PET-OMAD-S (machine-learned potential) run on ordered In0.2Ga0.2Al0.6As (Imm2) finished: frequency of the lowest Γ-point optical mode (negative values denote imaginary frequencies) = 48.23 cm^-1